Simulation summary

Q: What does r²SCAN with HSE06 band edges give for ZrSi on a Si(110) substrate, with Ga segregation (remark: this method failed its lab check)?
A: The E_c − E_F at the interface is 0.34 eV and the E_F − E_v at the interface is 0.78 eV.

Task: estimate the r²SCAN+rVV10 with HSE06 band edges result for a P6₃/mmc Er(0001)/F4̄3m GaSb(110) stack (remark: this method failed a lab check: a barrier's change between two metals on one substrate; 4f levels left out).
Answer: E_c − E_F at the interface 0.35 eV and E_F − E_v at the interface 0.26 eV

Task: estimate the r²SCAN with HSE06 band edges result for YGa on a 4H-SiC(0001) substrate (remark: this method failed its lab check).
Answer: E_c − E_F at the interface 1.30 eV and E_F − E_v at the interface 1.84 eV

Q: What does r²SCAN+rVV10 with HSE06 band edges give for a P4/mmm MnIr(112)/I4̄2m NiSi₃P₄(101) stack (remark: this method failed a lab check: a barrier's change between two metals on one substrate)?
A: The E_c − E_F at the interface is 0.56 eV and the E_F − E_v at the interface is 0.35 eV.

Q: What does r²SCAN with hybrid band edges give for amorphous Ca0.8Ge0.2O1.2 on SiGe (remark: a learned potential made the glass; this method failed its lab check)?
A: The conduction band offset (Ca₀.₈Ge₀.₂O₁.₂ minus SiGe) is 1.367 eV and the valence band offset (barrier for holes from SiGe into Ca₀.₈Ge₀.₂O₁.₂) is 3.074 eV.

Task: estimate the r²SCAN+rVV10 with HSE06 band edges result for Fm-3m ScAs(100) on Fm-3m NiO(100) (remark: this method failed a lab check: a barrier's change between two metals on one substrate).
Answer: E_c − E_F at the interface 2.74 eV and E_F − E_v at the interface 1.89 eV

Q: What does r²SCAN+rVV10 with HSE06 band edges give for Ni(111) on top of scheelite-type BaWO₄(001)?
A: The E_c − E_F at the interface is 2.25 eV.

Task: estimate the r²SCAN+rVV10 with HSE06 band edges result for a Fm3̄m NbN(100)/Cc Ga₂S₃(010) stack (remark: this method failed a lab check: a barrier's change between two metals on one substrate).
Answer: E_c − E_F at the interface 0.99 eV and E_F − E_v at the interface 1.99 eV

Task: estimate the r²SCAN+rVV10 with HSE06 band edges result for Im-3m W(100) on P-421m AgYTe2(001) (remark: this method failed a lab check: a barrier's change between two metals on one substrate).
Answer: E_c − E_F at the interface 0.39 eV and E_F − E_v at the interface 1.04 eV

Task: estimate the r²SCAN+rVV10 with HSE06 band edges result for Pm-3n Nb3Au(100) on P4/nmm WO3(001) (remark: this method failed a lab check: a barrier's change between two metals on one substrate).
Answer: E_c − E_F at the interface -0.87 eV and E_F − E_v at the interface 2.53 eV

Q: What does r²SCAN with HSE06 band edges give for BeAu on a GaN(0001) substrate (remark: this method failed its lab check)?
A: The E_c − E_F at the interface is 0.86 eV and the E_F − E_v at the interface is 2.29 eV.

Q: What does r²SCAN with HSE06 band edges give for NbGa₃ on a diamond(001) substrate (remark: this method failed its lab check)?
A: The E_c − E_F at the interface is 3.80 eV and the E_F − E_v at the interface is 1.50 eV.

Q: What does r²SCAN+rVV10 with HSE06 band edges give for Na(110) on top of Zr-terminated orthorhombic perovskite-type CaZrO₃(010)?
A: The E_c − E_F at the interface is 0.68 eV.

Q: What does r²SCAN+rVV10 with HSE06 band edges give for Ir(111) on top of wolframite-type MgWO₄(010)?
A: The E_c − E_F at the interface is 1.21 eV.

Q: What does r²SCAN with HSE06 band edges give for NbAu2 on ZnSe(001) (remark: this method failed its lab check)?
A: The E_c − E_F at the interface is 1.32 eV and the E_F − E_v at the interface is 0.97 eV.

Task: estimate the r²SCAN result for Si(001)/Pt₂Si(001) heterointerface with Al atoms occupying Si sites (1.69 × 10¹⁴ atoms per square centimeter) (remark: an idealized interface; this method failed its lab check).
Answer: electron Schottky barrier height 0.37 eV and p-type SBH 0.41 eV

Q: What does r²SCAN with HSE06 band edges give for Hf₅Si₃ on an InAlAs₂(001) substrate (remark: this method failed its lab check)?
A: The E_c − E_F at the interface is 0.68 eV and the E_F − E_v at the interface is 0.68 eV.

Q: What does r²SCAN with HSE06 band edges give for PdAs₂ on a 3C-SiC(110) substrate (remark: this method failed its lab check)?
A: The E_c − E_F at the interface is 0.70 eV and the E_F − E_v at the interface is 1.52 eV.

Task: estimate the r²SCAN+rVV10 with HSE06 band edges result for a P6₃/mmc Ti₃SiC₂(0001)/P4̄m2 AlGaAs₂(112) [zincblende (110)] stack (remark: this method failed a lab check: a barrier's change between two metals on one substrate).
Answer: E_c − E_F at the interface 0.72 eV and E_F − E_v at the interface 1.03 eV

Q: What does r²SCAN with HSE06 band edges give for MgGa₂ on a 4H-SiC(0001) substrate (remark: this method failed its lab check)?
A: The E_c − E_F at the interface is 1.44 eV and the E_F − E_v at the interface is 1.69 eV.

Q: What does r²SCAN with HSE06 band edges give for HfPt₃ on a Si(001) substrate (remark: this method failed its lab check)?
A: The E_c − E_F at the interface is 0.60 eV and the E_F − E_v at the interface is 0.52 eV.

Q: What does r²SCAN+rVV10 with HSE06 band edges give for ML MoSi₂N₄ supported on Mo(110) (remark: this method failed a lab check: a barrier's change between two contacts, against spectra)?
A: The E_c − E_F at the interface is -0.018 eV and the E_F − E_v at the interface is 2.395 eV.

Task: estimate the r²SCAN+rVV10 with HSE06 band edges result for a Fm3̄m Co₂MnSn(100)/Ima2 Ba₂In₂O₅(100) stack (remark: this method failed a lab check: a barrier's change between two metals on one substrate).
Answer: E_c − E_F at the interface 0.30 eV and E_F − E_v at the interface 1.87 eV

Q: What does r²SCAN+rVV10 with HSE06 band edges give for Tl(0001) on top of orthorhombic perovskite-type LaGaO₃(100)?
A: The E_c − E_F at the interface is 1.79 eV.

Q: What does r²SCAN+rVV10 with HSE06 band edges give for Sb(0001) on top of rhombohedral trifluoride-type AlF₃(011̄2)?
A: The E_c − E_F at the interface is 1.87 eV.

Task: estimate the r²SCAN with HSE06 band edges result for ScIr on an O-terminated diamond(111) substrate (remark: this method failed its lab check).
Answer: E_c − E_F at the interface 4.36 eV and E_F − E_v at the interface 0.94 eV

Q: What does r²SCAN+rVV10 with HSE06 band edges give for a P6/mmm TaB₂(0001)/Ibam SiS₂(100) stack (remark: this method failed a lab check: a barrier's change between two metals on one substrate)?
A: The E_c − E_F at the interface is 2.34 eV and the E_F − E_v at the interface is 1.53 eV.

Task: estimate the r²SCAN with HSE06 band edges result for TiAl₃ on a c-BN(001) substrate (remark: this method failed its lab check).
Answer: E_c − E_F at the interface 3.41 eV and E_F − E_v at the interface 2.37 eV

Task: estimate the r²SCAN+rVV10 with HSE06 band edges result for Fd-3m LaRu2(111) on R-3c TeO3(01-12) (remark: this method failed a lab check: a barrier's change between two metals on one substrate).
Answer: E_c − E_F at the interface -0.19 eV and E_F − E_v at the interface 3.33 eV

Task: estimate the r²SCAN with HSE06 band edges result for V₃Pd on an InGaP₂(001) substrate (remark: this method failed its lab check).
Answer: E_c − E_F at the interface 0.71 eV and E_F − E_v at the interface 1.03 eV

Task: estimate the r²SCAN+rVV10 with HSE06 band edges result for a C2/c Cu₆Sn₅(100)/P4₂/mnm RuIn₃(101) stack (remark: this method failed a lab check: a barrier's change between two metals on one substrate).
Answer: E_c − E_F at the interface 0.14 eV and E_F − E_v at the interface 0.42 eV

Task: estimate the r²SCAN with HSE06 band edges result for LaSn₃ on a diamond(110) substrate (remark: this method failed its lab check).
Answer: E_c − E_F at the interface 3.95 eV and E_F − E_v at the interface 1.35 eV